Computed values

GGA-PBE gives titanium monoaluminide in P-6m2 a density of states within about 0.2 eV of the Fermi level of 1.283 states/eV per atom and a mean Fermi velocity of 2.897 10⁵ m/s.